First-principles data

compound & case & method & remark & adsorption energy with surface reaction, referenced to the gas-phase molecule (exothermic negative) [eV] \\
\hline
MoF6 adsorbed on bare Ta(110) & coverage 0.81 per nm², reacted: split into MoF4 (on Ta) and 2 × F (on Ta), 2 Mo-F bonds opened & vdW-DF2 & the same calculation in r2SCAN+rVV10 missed its lab check; other products may be lower & -6.92 \\
atomic N adsorbed on GaAs(100)-(2×2), ending in As dimers with one H each & coverage 0.78 per nm², reacted: NH (with H from the surface, on As and Ga) & ωB97M-V//r²SCAN+rVV10 & not checked against measurements; other products may be lower & -4.41 \\
OH on alpha-cristobalite SiO2(101) bearing 4.9 surface OCH3 groups per nm² & coverage 0.61 per nm², reacted: OH2 (with H from the surface, unbound) & r²SCAN+rVV10 & not checked against measurements; other products may be lower & -1.37 \\
SiH2Cl2 adsorbed on AlN(10-10) whose surface Al and N atoms each bind a single F and a single H, respectively & coverage 1.08 per nm², reacted: split into SiH2FCl (with F from the surface, unbound) and Cl (on Al), 1 Si-Cl bond opened & rev-vdW-DF2//r²SCAN+rVV10 & not checked against measurements; other products may be lower & -0.58 \\
ZnEt2 adsorbed on bare amorphous HfO2 & coverage 0.84 per nm², reacted: split into ZnC2H5 (on O) and C2H5 (on Hf), 1 Zn-C bond opened & rev-vdW-DF2//r²SCAN+rVV10 & not checked against measurements; one small patch, and a learned potential made the glass; other products may be lower & -1.73 \\
GeH4 adsorbed on W(110), with half a layer of O in threefold hollows (2×1) & coverage 0.88 per nm², reacted: split into GeH3 (on W) and H (on W), 1 Ge-H bond opened & RPBE & not checked against measurements; other products may be lower & -0.78 \\
InMe3 adsorbed on fluorinated rutile GeO2(110), with 5.6 terminal F and 5.6 bridging F per nm² & coverage 0.93 per nm², reacted: split into InC2H6 (on F) and CH3F (with F from the surface, unbound), 1 In-C bond opened & r²SCAN+rVV10 & not checked against measurements; depends on the slab's thickness; other products may be lower & -1.55 \\
O3 adsorbed on the clean GaSb(110) surface & coverage 0.63 per nm², reacted: split into 3 × O (on Ga and Sb), 2 O-O bonds opened & r²SCAN+rVV10 & this method missed its lab check; other products may be lower & -7.92 \\
SiH2(NEt2)2 adsorbed on bare β-Si3N4(0001) & coverage 0.67 per nm², reacted: split into SiC8H21N2 (on N and Si) and H (on Si), 1 Si-H bond opened & ωB97M-V//r²SCAN+rVV10 & not checked against measurements; the surface is metastable, as it has a lower form; other products may be lower & -5.51 \\
HBr over fluorinated c-Y2O3(111) (bixbyite, 9.3 F per nm²) & coverage 0.52 per nm², reacted: split into Br (on Y) and H (on O), 1 Br-H bond opened & HSE06-D3//r²SCAN+rVV10 & not checked against measurements; one of several forms of this termination; other products may be lower & -1.86 \\
ZrCl4 adsorbed on TiN(111) with F occupying all sites of the next N layer & coverage 1.08 per nm², reacted: split into ZrCl3 (on F) and Cl (on Ti), 1 Zr-Cl bond opened & r²SCAN+rVV10 & not checked against measurements; an idealized termination; other products may be lower & -0.68 \\
ZrCp(NMe2)3 adsorbed on hydroxylated rutile SnO2(110), with 4.7 terminal OH and 4.7 bridging OH per nm² & coverage 0.78 per nm², reacted: ZrC11H24N3 (with H from the surface, on O) & r²SCAN+rVV10 & not checked against measurements; depends on the slab's thickness; other products may be lower & -1.65 \\
SiHCl3 adsorbed on GaN(0001), with OH on three in four of the top Ga atoms and H2O on the rest & coverage 0.95 per nm², reacted: split into SiOH2Cl2 (with OH from the surface, unbound) and Cl (on Ga), 1 Si-Cl bond opened & r²SCAN+rVV10 & not checked against measurements; the slab has an unscreened polarization field; the surface is metastable, as it has a lower form; other products may be lower & -1.52 \\
SiMe3(NMe2) adsorbed on bare 4H-SiC(11-20) & coverage 0.93 per nm², reacted: split into SiC4H12N (on C and Si) and CH3 (on Si), 1 Si-C bond opened & rev-vdW-DF2//r²SCAN+rVV10 & the same calculation in r2SCAN+rVV10 missed its lab check; other products may be lower & -3.97 \\
CF2 adsorbed on hydroxylated α-Al2O3(1-102), with 4.1 terminal OH and 4.1 bridging OH per nm² & coverage 0.82 per nm², reacted: split into CF (on Al and O) and F (on Al), 1 C-F bond opened & HSE06-D3//r²SCAN+rVV10 & not checked against measurements; other products may be lower & -3.72 \\
SiH2Cl2 adsorbed on fluorinated monoclinic ZrO2(001), with 7.5 bridging F per nm² & coverage 0.93 per nm², reacted: split into SiH2Cl (on O and Zr) and Cl (on Zr), 1 Si-Cl bond opened & rev-vdW-DF2//r²SCAN+rVV10 & not checked against measurements; other products may be lower & -1.51 \\
NF3 adsorbed on θ-TaN(0001), with a full layer of NH in the places of the next N & coverage 1.12 per nm², reacted: split into NF (on Ta) and 2 × F (on Ta), 2 F-N bonds opened & r²SCAN+rVV10 & not checked against measurements; an idealized termination; other products may be lower & -5.03 \\
W(NtBu)2(NMe2)2 adsorbed on bare rutile TiO2(110) & coverage 0.65 per nm², reacted: split into WC10H24N3 (on O and Ti) and C2H6N (on Ti), 1 W-N bond opened & r²SCAN+rVV10 & not checked against measurements; depends on the slab's thickness; other products may be lower & -2.78 \\
O2 adsorbed on bare Re(0001) & coverage 0.95 per nm², reacted: split into 2 × O (on Re), 1 O-O bond opened & vdW-DF2 & the same calculation in r2SCAN+rVV10 missed its lab check; other products may be lower & -7.01 \\
adsorbed atomic N on substrate-free monolayer MoSe2 & coverage 0.66 per nm², reacted: SeN (with Se from the surface, on Mo) & rev-vdW-DF2//r²SCAN+rVV10 & not checked against measurements; other products may be lower & -3.23 \\
PH3 adsorbate on a bare (001)-oriented slab of β-Mo2N-structured tetragonal W2N & coverage 0.68 per nm², reacted: split into P (on W) and 3 × H (on W), 3 P-H bonds opened & rev-vdW-DF2 & the same calculation in r2SCAN+rVV10 missed its lab check; the surface is metastable, as it has a lower form; other products may be lower & -3.48 \\
SiH2I2 on the clean bixbyite In2O3(111) surface & coverage 0.56 per nm², reacted: split into SiH2I (on O) and I (on In), 1 I-Si bond opened & ωB97M-V//r²SCAN+rVV10 & not checked against measurements; other products may be lower & -3.95 \\
MoO2Cl2 adsorbed on bare Si(111), with adatoms and rest atoms (2×2) & coverage 0.65 per nm², reacted: split into MoO2Cl (on Si) and Cl (on Si), 1 Mo-Cl bond opened & RPBE-D3//r²SCAN+rVV10 & the same calculation in r2SCAN+rVV10 missed its lab check; other products may be lower & -3.14 \\
SiH2Cl2 adsorbed on bare TiC(100) & coverage 0.82 per nm², reacted: split into SiH2Cl (on C and Ti) and Cl (on Ti), 1 Si-Cl bond opened & rev-vdW-DF2 & the same calculation in r2SCAN+rVV10 missed its lab check; other products may be lower & -1.34 \\
Hf(NMe2)4 adsorbed on Pt(111), with a quarter layer of O in fcc hollows (2×2) & coverage 0.94 per nm², reacted: split into HfC8H23N4 (on O and Pt) and H (on Pt), 2 C-H bonds opened and 1 N-H bond formed & r²SCAN+rVV10 & not checked against measurements; other products may be lower & -3.95 \\
MgCp2 adsorbed on bare Ti(0001) & coverage 0.84 per nm², reacted: split into MgC10H6 (on Ti) and 4 × H (on Ti), 4 C-H bonds opened & r²SCAN+rVV10 & this method missed its lab check; the slab's magnetism is unchecked; the slab's magnetism is probably much exaggerated; other products may be lower & -7.83 \\
MoF6 adsorbed on Si0.5Ge0.5(100) with OH on the Si and H on the Ge of each dimer, on alternate sides of the row & coverage 0.82 per nm², reacted: split into MoF5 (on Ge) and F (on Si), 1 Mo-F bond opened & r²SCAN+rVV10 & not checked against measurements; one random arrangement of the alloy; other products may be lower & -1.43 \\
MoCl5 on hydroxyl-covered wurtzite ZnO(0001), bridging OH density 5.6 nm⁻² & coverage 0.92 per nm², reacted: split into MoCl4 (on O and Zn) and Cl (on Zn), 1 Mo-Cl bond opened & RPBE-D3//r²SCAN+rVV10 & not checked against measurements; the slab has an unscreened polarization field; other products may be lower & -5.15 \\
SiH2Cl2 adsorbed on bare RuO2(110) & coverage 0.85 per nm², reacted: split into SiHCl (on O and Ru), H (on O) and Cl (on Ru), 1 Si-H and 1 Si-Cl bonds opened & vdW-DF2 & the same calculation in r2SCAN+rVV10 missed its lab check; other products may be lower & -3.16 \\
Ti(NMe2)4 adsorbed on Ge(100)-(2×1), with one OH and one H on each dimer, and every OH on the same side of the row & coverage 0.78 per nm², reacted: split into TiC6H19N3O (with OH from the surface, unbound) and C2H6N (on Ge), 1 Ti-N bond opened & HSE06-D3//r²SCAN+rVV10 & not checked against measurements; other products may be lower & -1.43 \\
adsorbed Ru(EtCp)2 on an adsorbate-free Ru(0001) surface & coverage 0.99 per nm², reacted: its Ru on 3 Ru, 4 of its C on 1 Ru, 1 of its H on 1 Ru, rearranged, and in the adsorbate 4 Ru-C and 1 C-H bonds opened and 1 Ru-H bond formed & rev-vdW-DF2 & the same calculation in r2SCAN+rVV10 missed its lab check; other products may be lower & -3.51 \\